First-principles data

Task: estimate the HSE result for the nickel silicide Ni₂Si (No. 62) (+1% axial strain in the [010] direction).
Answer: calculated band gap 0.00 eV
In the lab, unstrained Ni2Si (Pnma) shows a band gap of 0 eV (metallic, no gap).

Q: What does DD-RSH-CAM give for Pb₂GeCl₆ (No. 166)?
A: The calculated band gap is 4.12 eV.